Calculated properties

We ran rev-vdW-DF2 on an in-layer sulfur interstitial in freestanding single-layer 2H-MoS₂ biaxially stretched by 2% (remark: the same atoms are lower as another defect; not checked against measurements) and found that its formation energy in the 0 charge state from α-S is 5.05 eV, its neutral-state formation energy at the Mo-rich chemical potential limit is 6.37 eV and its neutral-state formation energy at the S-rich chemical potential limit is 5.05 eV.
We ran rev-vdW-DF2 on substrate-free 1L 2H-WSe₂ with one I adatom (remark: not checked against measurements) and found that its charge-neutral formation energy relative to the elemental solid of I is 0.79 eV.
When Te_S defect in a free-standing 2H-WS₂ monolayer is calculated with r²SCAN+rVV10 (remark: a lower bound, as the guest's own compounds aren't counted; not checked against measurements), the formation energy of the neutral defect (W-rich, Te from solid Te) is 0.10 eV and the formation energy of the neutral defect (S-rich, Te from solid Te) is 1.37 eV.
We ran HSE06 hybrid DFT on P_Te defect in a free-standing 2H-MoTe₂ monolayer (remark: not checked against measurements) and found that its formation energy when neutral (from black P and solid Te) is 0.68 eV.